[r²SCAN] Sr3Ca2Rh2 (C2/m): L* = 76, a* (CIELAB colour) = 4, b* value = 2, chroma C* = 4
[r²SCAN] CaPdP (I4₁md): L* = 73, a* (CIELAB colour) = -3, b* value = 8, chroma C* = 9
[r²SCAN] Ti₂RuZn (P4/mmm): L* = 79, a* (CIELAB colour) = 2, b* value = 5, chroma C* = 5
[r²SCAN] YScB12 (P4/mmm): L* = 57, a* (CIELAB colour) = -11, b* value = -10, chroma C* = 15
[r²SCAN] γ-TiCu (P4/nmm): L* = 83, a* (CIELAB colour) = -6, b* value = 8, chroma C* = 10
[r²SCAN] ScZn₂Ge (P4/mmm): L* = 85, a* (CIELAB colour) = -1, b* value = 1, chroma C* = 1
[r²SCAN] HfTi2AlN (Cmcm): L* = 75, a* (CIELAB colour) = -1, b* value = 0.00, chroma C* = 1
[r²SCAN] Sr₃In₃Al₂ (C2/m): L* = 80, a* (CIELAB colour) = -2, b* value = 2, chroma C* = 3
[r²SCAN] Sc₄MgC₂Sb (P6̄m2): L* = 74, a* (CIELAB colour) = 1, b* value = 5, chroma C* = 5
[r²SCAN] SrMgPd₂Si₂ (P3̄m1): L* = 82, a* (CIELAB colour) = -1, b* value = 34, chroma C* = 34
[r²SCAN] Ca₂IrGa₂ (C2/c): L* = 75, a* (CIELAB colour) = 2, b* value = 5, chroma C* = 5
[r²SCAN] ScMn₃B₂ (P6/mmm): L* = 75, a* (CIELAB colour) = -1, b* value = -1, chroma C* = 2
[r²SCAN] MoRu₆Al₅ (Immm): L* = 76, a* (CIELAB colour) = -2, b* value = -3, chroma C* = 4
[r²SCAN] Y3Rh2Sn4 (C2/m): L* = 75, a* (CIELAB colour) = 1, b* value = 2, chroma C* = 3
[r²SCAN] CaNiCu₂ (R3̄m): L* = 79, a* (CIELAB colour) = 0.00, b* value = 1, chroma C* = 1
[r²SCAN] SrPd₂SnSb (P4/nmm): L* = 82, a* (CIELAB colour) = -8, b* value = 37, chroma C* = 38